Calculated properties

splitting of chemisorbed SiH3I into adsorbed SiH2I and a hydrogen adatom on Si-terminated NbSi2(10-12) / optB88-vdW//rev-vdW-DF2 (remark: the same calculation in rev-vdW-DF2 missed its lab check; it probably has a faster way to split; the saddle is mainly another motion than the bond's breaking) / reaction barrier measured from the adsorbed reactant 0.13 eV / transition-state energy referenced to the vapor-phase reactant -0.40 eV